Simulation summary

According to r²SCAN, 2H-LiNbS2 [P63/mmc] (at 300 K) has a lattice contribution to the thermal conductivity along a within one grain of size 100 nm of 13 W m⁻¹ K⁻¹, a b-axis lattice thermal conductivity of a single 100 nm grain of 13 W m⁻¹ K⁻¹ and a c-axis κph within one 100 nm crystallite of 1.9 W m⁻¹ K⁻¹.
At the r2SCAN and r2SCAN+rVV10 level, SbP5 [Cm] (remark: signs depend on the cell's orientation) shows a r33 of 16.8 pm/V, a r31 of -9.37 pm/V, a r11 of -4.26 pm/V, a r53 of -2.27 pm/V, a r51 of 1.45 pm/V and a r13 of 0.93 pm/V.
At the PBEsol+SOC level, TiP-type HfAs shows a plasma frequency ωp of 2.5 eV, a root mean square electron velocity on the Fermi surface of 0.44 ×10⁶ m/s, a logarithmic moment ωln of the Eliashberg function of 13 meV, a ħω̄_2 of 17 meV, a product λ⟨ω²⟩ of electron-phonon coupling strength and mean-square phonon energy of 56 meV² and an energy below which phonons contribute 50% of the EPC constant λ of 13 meV.
According to r2SCAN and HSE06, CsPdAlF6 [Pnma] has a wavenumber ν̃ of the most intense IR line of 584 cm⁻¹, a maximum IR mode intensity of 491 km/mol, a total integrated IR intensity of 2578 km/mol and a maximum polar-mode LO frequency ωLO of 688 cm⁻¹.
According to HSE06+SOC, electrons in AgAl5Te8 [P-42m] has a largest ratio of power factor to scattering time at 300 K of 13 ×10¹⁰ W/(m K² s), a largest ratio of power factor to scattering time at 600 K of 41 ×10¹⁰ W/(m K² s) and a largest ratio of power factor to scattering time at 900 K of 74 ×10¹⁰ W/(m K² s).
At the r2SCAN+U level, PbFeO(BO3) [Pnma] shows an upper limit of the phonon spectrum of 1301 cm⁻¹, an average phonon frequency of 441 cm⁻¹, a Debye temp. (from avg. phonon frequency) of 846 K, a largest phonon DOS gap of 255 cm⁻¹, a vibrational energy at 0 K of 82.1 meV per atom and a constant-volume specific heat capacity at 298 K of 0.360 J/g·K.
At the r2SCAN+rVV10 level, FePd2O6 [P-31m] shows an rms vibrational amplitude of iron in the c direction at 298 K of 0.121 Å, a Fe RMS displacement ⊥ c at 298 K of 0.062 Å, an rms vibrational amplitude of palladium in the c direction at 298 K of 0.105 Å, a Pd RMS displacement ⊥ c at 298 K of 0.054 Å, an rms vibrational amplitude of oxygen in the c direction at 298 K of 0.111 Å and an O RMS displacement ⊥ c at 298 K of 0.077 Å.
At the r2SCAN+rVV10 and r2SCAN level, MgHg2Te3 [Cc] (remark: signs depend on the cell's orientation) shows a piezoelectric matrix element d11 (strain-charge form) of 2.0 pC/N, a piezoelectric matrix element d12 (strain-charge form) of -1.8 pC/N, a piezoelectric matrix element d13 (strain-charge form) of -0.1 pC/N, a piezoelectric matrix element d15 (strain-charge form) of 3.9 pC/N, a piezoelectric matrix element d24 (strain-charge form) of 6.9 pC/N and a piezoelectric matrix element d26 (strain-charge form) of -2.0 pC/N.
According to r²SCAN, 4H-Ge has a linear strain along a (%) per 1% increase in volume of 0.34 and a relative change in cell parameter c (%) for a relative volume change of 1% of 0.33.
According to r²SCAN, the Pb 4f core level of alpha-PbO [P4/nmm] (reference: lead, in space group 225) has a BE relative to the VBM of 136.82 eV, a XPS binding energy shift of -0.08 eV, an initial-state contribution to the core-level shift of -1.40 eV and a screening correction to the initial-state core-level shift of 1.32 eV.
According to r²SCAN, AuOCl [R-3] has an energy above hull (E_hull) of 0.0 meV per atom, a cohesive energy (E_coh) of 2.81 eV per atom, a density of 7.08 g/cm³ and a spin-orbit-corrected formation energy per atom of -0.320 eV per atom.
According to r²SCAN, Li2ZnGeO4 [Pc] (remark: signs depend on the cell's orientation) has a r11 of -1.44 pm/V, a r31 of 0.70 pm/V, a r53 of 0.56 pm/V, a r21 of 0.45 pm/V, a r62 of 0.32 pm/V and a r13 of -0.31 pm/V.
At the r²SCAN level, half-Heusler NbFeSb shows a maximum Pockels coefficient r_max of 2.41 pm/V, a (n³r)_max of 249 pm/V, a largest n³r divided by the dielectric constant along the field of 6.10 pm/V and an optical index n of 4.695.
According to r²SCAN, Ba2CaCu3F14 [C2/c] (at 300 K) has a phononic part of the thermal conductivity for heat flow along the crystallographic a axis of 1.0 W m⁻¹ K⁻¹, a b-axis lattice thermal conductivity of 1.5 W m⁻¹ K⁻¹ and a lattice thermal conductivity κl in the c direction of 1.2 W m⁻¹ K⁻¹.
According to r2SCAN+SOC, Bi2Te2S [P2_1/m] (remark: The undoped crystal's own electrons and holes change the coefficient by 10 μV/K or more up to 10¹⁹ per cm³ at 300 K, up to 10²⁰ at 600 K and up to 10²¹ at 900 K, and the second set's often at heavier doping and lower temperature too. Those values, of which some even have their sign reversed, hang on the gap, and on giving electrons and holes the same relaxation time. r2SCAN usually makes a gap too narrow. HSE06 gives these bands a gap of 0.18 eV) has an undoped conductivity-to-relaxation-time ratio in the third most conductive principal direction at 300 K of 0.25 ×10¹⁸ per Ω m s, an undoped conductivity-to-relaxation-time ratio in the third most conductive principal direction at 600 K of 1.4 ×10¹⁸ per Ω m s and an undoped conductivity-to-relaxation-time ratio in the third most conductive principal direction at 900 K of 2.8 ×10¹⁸ per Ω m s.
According to r²SCAN, Ca3C3Se [P1] has an upper limit of the phonon spectrum of 1735 cm⁻¹, a frequency of the highest longitudinal optical (LO) mode at the Γ point of 1735 cm⁻¹, an average phonon frequency of 360 cm⁻¹, a Debye temp. (from avg. phonon frequency) of 691 K, a largest phonon DOS gap of 481 cm⁻¹ and a vibrational energy at 0 K of 67.0 meV per atom.